DFT results

Q: What does r²SCAN with HSE06's opening give for a-SiO2/largely crystalline HfO2 with a layer of (Ge,Sr)Ox, Ge:Sr = 50:50, at 3.6×10¹⁴ cations/cm² (remark: a learned potential made the glass; this method failed its lab check)?
A: The computed slab gap is 4.928 eV.

Q: What does r²SCAN with HSE06's opening give for amorphous SiO2/largely crystalline HfO2 with an oxide layer of Dy, at 10.9×10¹⁴ cations/cm² (remark: a learned potential made the glass; this method failed its lab check; 4f levels left out)?
A: The computed slab gap is 4.933 eV.